Calculated properties

| formula | space group | case | theory | remark | result |
|---|---|---|---|---|---|
| wurtzite AlN with In on 8.33% of the cation sites, with the dopants confined to every second basal plane | - | stress-free, Al44In4N48 cell | r²SCAN | the same calculation in r2SCAN+rVV10 missed its lab check | electromechanical coupling kt² 5.7 % |
| tetragonal AgCsCl3 | #139 | relaxed using the r2SCAN functional | r2SCAN + Boltzmann transport with a constant relaxation time | this method missed its lab check on Hall coefficients for a constant mean free path; without dispersion, so weakly bound layers or chains may lie too far apart; the mean Hall coefficient's sign depends on the scattering that is assumed; so anisotropic that a polycrystal's value can lie far from the mean | ordinary weak-field Hall coefficient at 295 K (negative if electron-like) (field along a) 27.2 ×10⁻¹⁰ m³/C; ordinary weak-field Hall coefficient at 295 K (negative if electron-like) (field along c) -30.4 ×10⁻¹⁰ m³/C; ordinary weak-field Hall coefficient at 295 K (negative if electron-like) (averaged over directions) 8.00 ×10⁻¹⁰ m³/C |
| cyclo[C(CHCH)CCHCHCH] adsorbed on Rh(211) | - | - | rev-vdW-DF2 | - | shortest bond from adsorbate C to surface Rh 1.97 Å; longest C-C bond length within the adsorbate 1.49 Å |
| a-SiO2 slab with 4.1 surface OH per nm² | - | reaction O-H* + MoO2Br2 → O-MoO2Br* + HBr at a full inhibitor layer of acetic acid (bound by AcOH + OH* → C2H3O2* + H2O; 3.4 per nm²), 10 Pa gas pressure, 1.45 nm² cell | transition-state theory on rev-vdW-DF2//r2SCAN+rVV10 | not checked against measurements; one patch of a glass that a learned potential made; the slab has a lower form; with estimated vibrations | log10 of the net rate per site in s⁻¹, ignoring competing reactions (250 °C) -8.6; log10 of the net rate per site in s⁻¹, ignoring competing reactions (400 °C) -6.9; log10 of the net rate per site in s⁻¹, ignoring competing reactions (550 °C) -5.8 |
| second transition structure along the aqueous pathway for NH3-facilitated Si–O scission by water in SiO2 modeled as a Si(OH)3-OSi(OH)3 cluster | - | 3 further explicit waters, etchant at 1 mol/L, associative path; at this point: Si-O breaks | ωB97M-V/SMD//B3LYP-D4 | - | Si-O Wiberg bond order (bond to the leaving group) 0.22; intrinsic atomic orbital charge on the central Si 1.90 e; intrinsic atomic orbital charge on the leaving O -1.06 e |
| isolated neutral C–K atom pair | - | lowest state found, referenced to the free atoms | scalar-relativistic PBE0 | not checked against measurements | interaction energy (0.35 Å apart) 790.2 eV; interaction energy (0.4 Å apart) 569.3 eV; interaction energy (0.45 Å apart) 425.4 eV; interaction energy (0.5 Å apart) 327.9 eV; interaction energy (0.6 Å apart) 203.2 eV; interaction energy (0.7 Å apart) 122.7 eV |
| reaction Ag(OH)(g) → Ag(g) + OH(g) | - | - | B2GP-PLYP-D3(BJ)//ωB97X-D3(BJ) | not checked against measurements | bond dissociation energy at 0 K 2.31 eV |
| S at the coincidence-lattice interface between Ir(111) and Si-terminated 3C-SiC(111) | - | one solute per 0.77 nm² of interface, lattice-matched at 4:3 surface cells with a 30° twist, mismatch strain of 1.9% and 1.9% taken up by SiC | r²SCAN | this method missed its lab check; an idealized interface, with no sites tried inside the SiC; the conductor would break within itself first | Rice-Wang change in the work of separation per solute atom (negative if embrittling) (solute on the Ir fracture surface) -3.79 eV; change in the work of separation per area (solute on the Ir fracture surface) -0.79 J/m² |
| clean NiAl(110) slab | - | Cl atom (bonded to Al and Ni of the surface) of reacted SiMe2Cl2 (split into C2H6ClSi (on Al and Ni) and Cl (on Al and Ni)), adsorbed at a surface density of 1.08 × 10¹⁴ per cm² | r2SCAN ΔSCF on r2SCAN+rVV10 geometries | its lab check passed, but had no case like this; other products may be lower | core-level Cl 2p3/2 binding energy (from the Fermi level, calibrated to one measured line) 198.55 eV |
| single Ga adatom on suspended graphene containing a triple vacancy | - | - | r2SCAN+rVV10 | this method missed its lab check; the path didn't fully converge | energy relative to the free atom (at the transition state for passing through) -3.16 eV; energy relative to bulk Ga (at the transition state for passing through) -0.12 eV; energy relative to an adatom on the pristine sheet (at the transition state for passing through) -2.17 eV |
| the Si vacancy on Si-terminated C40 NbSi2(10-10) | - | top atoms shifted to the lowest form found in the cut's own cell | RPBE + transition-state theory with r2SCAN vibrations | the same calculation in r2SCAN missed its lab check on pure metals' adatoms | log10 of the defect's own diffusion coefficient in cm²/s at 300 °C (across [010]) -19.7; log10 of the surface mass-transport diffusivity δD in cm³/s at 100 °C (across [010], stoichiometric crystal) -42.4; log10 of the surface mass-transport diffusivity δD in cm³/s at 300 °C (across [010], stoichiometric crystal) -30.7; log10 of the surface mass-transport diffusivity δD in cm³/s at 400 °C (across [010], stoichiometric crystal) -27.4 |
| isolated neutral N–V atom pair | - | vs. Ecm, classical scattering on the repulsive part of V(r), lowest state found | scalar-relativistic CCSD(T) | not checked against measurements | momentum-transfer cross section (at 100 eV) 1.90 Å²; momentum-transfer cross section (at 300 eV) 1.14 Å²; momentum-transfer cross section (at 1000 eV) 0.531 Å²; momentum-transfer cross section (at 3000 eV) 0.215 Å² |
| wurtzite AlN | #186 | Mo_i defect, ground-state configuration along the migration path | HSE06 | not checked against measurements | relaxation volume (charge +2, Fermi level at the valence band top) 15.1 Å³; relaxation volume (charge +2, Fermi level at the conduction band bottom) 29.1 Å³ |
| the gas-phase reaction BiMe → Bi + Me | - | - | PBE0-D3(BJ) | not checked against measurements | bond dissociation enthalpy at 298 K 169.7 kJ/mol; reaction entropy at 298 K and 1 bar 110 J/(mol K) |
| atomic O adsorbed on bare GaP(110) | - | coverage 0.80 per nm² | rev-vdW-DF2//r2SCAN+rVV10 | the same calculation in r2SCAN+rVV10 missed its lab check; a bond of the surface opens | adsorption energy (negative if bound) -4.94 eV; adsorption energy (against half a free O2 molecule) -1.86 eV |
| Mo at the Rh/TiN coincidence phase boundary with (111) planes facing each other and Ti-terminated TiN | - | one solute per 1.00 nm² of interface, lattice-matched at 16:13 surface cells with a 13.9° twist, mismatch strain of -0.4% and -0.4% taken up by TiN | RPBE | the same calculation in r2SCAN missed its lab check; an idealized interface, with no sites tried inside the TiN; the conductor would break within itself first | Rice-Wang change in the work of separation per solute atom (negative if embrittling) (solute on the Rh fracture surface) -0.47 eV |
| Si32C16O48H32 supercell representing OSG (SiCOH) with one CH2 bridge per three oxygen bridges | - | one He atom | transition-state theory on r2SCAN+rVV10 | not checked against measurements; the glass is a bond-switching model; uncertain by an order of magnitude or more; a real film may be far more permeable | log10 of the permeability in mol/(m s Pa) (dilute gas, 25 °C, median over 5 cells) -16.2; log10 of the permeability in mol/(m s Pa) (dilute gas, 200 °C, median over 5 cells) -14.9; log10 of the permeability in mol/(m s Pa) (dilute gas, 400 °C, median over 5 cells) -14.2 |
| Ti on the Si site at the Σ11 (113)[1-10] symmetric tilt grain boundary in fluorite CoSi2 | - | areal solute density 1/0.94 nm⁻² | PBEsol | not checked against measurements; the fracture surfaces are metastable | Rice-Wang change in the work of separation per solute atom (negative if embrittling) (solute at its most stable site on either fracture surface) -0.40 eV |
| bare Mo(110) | - | reaction MoCl5 → MoCl4* + Cl* at a full inhibitor layer of phenol (bound by phenol → C6H5O* + ½ H2; 2.6 per nm²), 1.54 nm² cell | r2SCAN+rVV10 | not checked against measurements | transition-state energy (relative to the separated reactants) -1.18 eV; reaction energy (from the separated reactants to the adsorbed products) -1.26 eV |
| magnesium at the asymmetric Σ9 (111)/(-1-15)[1-10] tilt boundary in face-centered cubic copper | - | areal solute density 1/1.00 nm⁻² | r²SCAN | not checked against measurements | free-surface segregation energy from a substitutional site in bulk Cu (negative if bound) (solute at its most stable site on either fracture surface) -0.82 eV |
| amorphous In-Ga oxide (In:Ga = 1:2) | - | In atom (bonded to 5 O and 1 H; to 6 O without the defect; 1.79 Å from the defect) at an O vacancy holding one H (charge -1; as H on metal; the missing O was bonded to 2 In and 1 Ga; nearest metals Ga at 1.5 Å, In at 2.0 Å, In at 2.4 Å, Ga at 3.0 Å and Ga at 3.4 Å) | r²SCAN | such values missed their lab check, which had only other elements; a learned potential made the glass; metals trap two of the electrons, and in HSE06 such forms are almost never as stable as charge +1 | quadrupole coupling C_Q of ¹¹⁵In -321 MHz; field-gradient asymmetry η 0.66 |
| elementary step *HCl → *Cl + *H on the Si-terminated (10-12) surface of TaSi2 | - | - | harmonic transition-state theory on optB88-vdW//rev-vdW-DF2 | the same calculation in rev-vdW-DF2 missed its lab check on barriers | log10 of the forward rate constant in s⁻¹ (200 °C) 10.8; log10 of the forward rate constant in s⁻¹ (300 °C) 10.9; log10 of the forward rate constant in s⁻¹ (400 °C) 11.0; log10 of the backward rate constant in s⁻¹ (300 °C, per site at unit coverages) 0.3; log10 of the reaction probability per collision from the gas (300 °C) -0.9 |
| bare TiN(100) against amorphous SiO2 terminated by 4.1 OH per nm² | - | initial uptake of MoOCl4 after the inhibitor bis(dimethylamino)dimethylsilane (100 Pa; a full layer wherever it stays), p_precursor = 10 Pa | transition-state theory on rev-vdW-DF2//r2SCAN+rVV10 (no better than guessing on published processes) | this method missed its lab check on sticking probabilities; first steps on ideal surfaces, not a film's selectivity; one patch of a glass that a learned potential made; the slab has a lower form; this approach missed its lab check on selectivity | log10 of the uptake rate on TiN(100) over that on SiO2 (250 °C) 10.2 |
| gas-phase reaction PbBr → Pb + Br | - | - | PBE0-D3(BJ) | spin-orbit coupling is treated only roughly | bond dissociation enthalpy at 298 K 266.1 kJ/mol; reaction entropy at 298 K and 1 bar 78 J/(mol K) |
| a free-standing (001) film of 5 cation layers cut from non-polar orthorhombic (Pbcn) ZrO2 | - | indexed on a 5.0 × 5.6 × 5.2 Å cell, bare | r2SCAN+rVV10 | not checked against measurements; the Pbcn crystal isn't quite a minimum; the k-mesh can miss a band edge | ionisation energy (face with the higher vacuum level) 7.63 eV; ionisation energy (face with the lower vacuum level) 6.48 eV; electron affinity (face with the higher vacuum level) 3.72 eV; electron affinity (face with the lower vacuum level) 2.56 eV; calculated band gap (counting any surface states) 3.92 eV |
| HCHO(ads) on Ir(111) | - | - | rev-vdW-DF2 | this method missed its lab check on binding energies; some starts fell apart, so it may be short-lived | harmonic free energy of adsorption at 10 Pa (200 °C) 0.26 eV; harmonic free energy of adsorption at 10 Pa (300 °C) 0.53 eV; harmonic free energy of adsorption at 10 Pa (400 °C) 0.79 eV |
| SiH4(ads) → SiH3(ads) + H(ads) on acetylacetonate-covered Ru(0001) (2.5 ligands/nm²) | - | 1.59 nm² cell, acac: acetylacetonate | harmonic transition-state theory on rev-vdW-DF2 | this method missed its lab check on clean surfaces' barriers; may be too fast, as any rise to the separated fragments isn't counted | log10 of the backward rate constant in s⁻¹ (300 °C, per site at unit coverages) 7.5 |
| e + Ag(PF3) → Ag+ + PF3- + e (ion-pair production, gas phase) | - | - | CCSD(T)//ωB97X-D3(BJ) | not checked against measurements | thermochemical threshold energy at 0 K 8.05 eV |
| P-doped amorphous SiO2 (PSG) with eight Si atoms for every P atom (simulation cell Si32P4O74) | - | reaction P=O + HF → P(F)-OH of one molecule with one P=O bond, one site chosen for a low-lying TS, bond length 1.45 Å, attacked P neighbors: 4 O, double-bond O neighbors: 1 P | r2SCAN on r2SCAN+rVV10 geometries | barely checked against measurements; the glass is a bond-switching model; other bonds change too; probably about 0.2 eV too low, to judge by coupled cluster on molecules; the highest of 2 saddles | transition-state energy (relative to the free gas and the empty glass) 0.12 eV; activation barrier (from the molecule's lowest state beside the bond) 0.63 eV |
| isolated neutral Ru–W atom pair | - | lowest state found, referenced to the free atoms | scalar-relativistic LDA | not checked against measurements; lacks spin-orbit coupling, which matters here | interaction energy (1.8 Å apart) -5.667 eV; interaction energy (2 Å apart) -6.914 eV |
| gas-phase DI process e⁻ + Ge(OH)4 → 2e⁻ + Ge(OH)3⁺ + OH | - | - | PBE0-D3(BJ)//ωB97X-D3(BJ) | not checked against measurements | thermochemical threshold energy at 0 K 12.00 eV |
| hydroxylated m-HfO2(-111) with terminal and bridging OH coverages of 2.3 and 2.3 nm⁻² | - | O atom (bonded to C and Si) of intact adsorbed (3-aminopropyl)triethoxysilane, adsorbed at a surface density of 0.76 × 10¹⁴ per cm² | PBEsol ΔSCF on r2SCAN+rVV10 geometries | its lab check passed, but had no case like this; partly dissociated, with a bond stretched by over 18%; a bond of the surface opens | core-level O 1s binding energy (from the vacuum level of the adsorbate-free surface, calibrated to one measured line) 536.61 eV; core-level O 1s binding-energy shift (relative to the substrate's own line) 1.26 eV |